DFT results

Within r2SCAN meta-GGA, Ba2PdInO6 (Fm-3m) is found to have an interband contribution to ε2 at 3 eV of 5.3 and an interband contribution to ε2 at 5 eV of 2.4. TaRuSi (P-62m) was studied in r2SCAN meta-GGA, where its atomic volume equals 14.6 Å³ per atom.